First-principles data

Calculations on Pb₂PuCl₈ (C2/m, monoclinic) with r²SCAN+rVV10 shifted to the HSE06 gap yield a theoretical absorption edge offset above Eg of 0.04 eV, a photon energy at which the direct absorption coefficient reaches 10 μm⁻¹ of 3.53 eV, a direct-transition absorption coefficient α(589 nm) of 0.00 per μm and a η_max of an ideal 0.5 μm thick solar cell (direct transitions only) of 13.2 %.

Calculations on Cs8Br4Cl3 (C2/m) with r²SCAN+rVV10 shifted to the HSE06 gap yield a theoretical absorption edge offset above Eg of 0.20 eV, a photon energy at which the direct absorption coefficient reaches 10 μm⁻¹ of 1.59 eV, a direct-transition absorption coefficient α(589 nm) of 3.9 per μm and a η_max of an ideal 0.5 μm thick solar cell (direct transitions only) of 13.4 %.

With r²SCAN+rVV10 shifted to the HSE06 gap, we obtain for CsAuPaS3 (Cmcm) a theoretical absorption edge offset above Eg of 0.04 eV, a photon energy at which the direct absorption coefficient reaches 10 μm⁻¹ of 4.30 eV, a direct-transition absorption coefficient α(589 nm) of 0.00 per μm and a η_max of an ideal 0.5 μm thick solar cell (direct transitions only) of 12.0 %.

Calculations on Li₂Cu₂PaTe₄ (C2/m, monoclinic) with r²SCAN+rVV10 shifted to the HSE06 gap yield a theoretical absorption edge offset above Eg of 0.10 eV, a photon energy at which the direct absorption coefficient reaches 10 μm⁻¹ of 1.80 eV and a η_max of an ideal 0.5 μm thick solar cell (direct transitions only) of 8.2 %.

With r²SCAN+rVV10 shifted to the HSE06 gap, we obtain for Cr(O₂)F₂ (C2/m, monoclinic) a theoretical absorption edge offset above Eg of 0.47 eV, a photon energy at which the direct absorption coefficient reaches 10 μm⁻¹ of 3.26 eV, a direct-transition absorption coefficient α(589 nm) of 0.00 per μm and a η_max of an ideal 0.5 μm thick solar cell (direct transitions only) of 3.4 %.

Calculations on BaPtIO6 (P312) with r²SCAN shifted to the HSE06 gap yield a theoretical absorption edge offset above Eg of 0.05 eV, a photon energy at which the direct absorption coefficient reaches 10 μm⁻¹ of 1.38 eV, a direct-transition absorption coefficient α(589 nm) of 5.6 per μm and a η_max of an ideal 0.5 μm thick solar cell (direct transitions only) of 18.9 %.

With r²SCAN+rVV10 shifted to the HSE06 gap, we obtain for Fe₄Te₃Se (Cmm2, orthorhombic) a theoretical absorption edge offset above Eg of 0.26 eV, a photon energy at which the direct absorption coefficient reaches 10 μm⁻¹ of 2.10 eV, a direct-transition absorption coefficient α(589 nm) of 10 per μm and a η_max of an ideal 0.5 μm thick solar cell (direct transitions only) of 28.0 %.

With r²SCAN+rVV10 shifted to the HSE06 gap, we obtain for Rb₄Np₃PuSe₈ (R3̄m, rhombohedral) a theoretical absorption edge offset above Eg of 0.22 eV, a photon energy at which the direct absorption coefficient reaches 10 μm⁻¹ of 1.93 eV, a direct-transition absorption coefficient α(589 nm) of 9.2 per μm and a η_max of an ideal 0.5 μm thick solar cell (direct transitions only) of 26.8 %.

Calculations on Na₃Ce₂NpSe₆ (C2/m, monoclinic) with r²SCAN+rVV10 shifted to the HSE06 gap yield a theoretical absorption edge offset above Eg of 0.38 eV, a photon energy at which the direct absorption coefficient reaches 10 μm⁻¹ of 2.94 eV, a direct-transition absorption coefficient α(589 nm) of 0.00 per μm and a η_max of an ideal 0.5 μm thick solar cell (direct transitions only) of 12.2 %.

With r²SCAN+rVV10 shifted to the HSE06 gap, we obtain for Na₃ScPu₂Se₆ (C2/m, monoclinic) a theoretical absorption edge offset above Eg of 0.88 eV, a photon energy at which the direct absorption coefficient reaches 10 μm⁻¹ of 3.41 eV and a η_max of an ideal 0.5 μm thick solar cell (direct transitions only) of 4.9 %.

With r²SCAN+rVV10 shifted to the HSE06 gap, we obtain for Cs₆Br₅ (C2/m, monoclinic) a theoretical absorption edge offset above Eg of 0.20 eV, a photon energy at which the direct absorption coefficient reaches 10 μm⁻¹ of 0.89 eV, a direct-transition absorption coefficient α(589 nm) of 3.7 per μm and a η_max of an ideal 0.5 μm thick solar cell (direct transitions only) of 12.9 %.

Calculations on K₃Y₂USe₆ (C2/m, monoclinic) with r²SCAN+rVV10 shifted to the HSE06 gap yield a theoretical absorption edge offset above Eg of 0.05 eV, a photon energy at which the direct absorption coefficient reaches 10 μm⁻¹ of 4.03 eV, a direct-transition absorption coefficient α(589 nm) of 2.9 per μm and a η_max of an ideal 0.5 μm thick solar cell (direct transitions only) of 29.0 %.

Calculations on LaCeAg₂O₂Se₂ (P4mm, tetragonal) with r²SCAN shifted to the HSE06 gap yield a theoretical absorption edge offset above Eg of 0.88 eV, a photon energy at which the direct absorption coefficient reaches 10 μm⁻¹ of 4.32 eV, a direct-transition absorption coefficient α(589 nm) of 0.00 per μm and a η_max of an ideal 0.5 μm thick solar cell (direct transitions only) of 6.3 %.

With r²SCAN+rVV10 shifted to the HSE06 gap, we obtain for Tl₂Ce₂PaS₆ (C2/m, monoclinic) a theoretical absorption edge offset above Eg of 0.06 eV, a photon energy at which the direct absorption coefficient reaches 10 μm⁻¹ of 2.67 eV, a direct-transition absorption coefficient α(589 nm) of 0.27 per μm and a η_max of an ideal 0.5 μm thick solar cell (direct transitions only) of 19.0 %.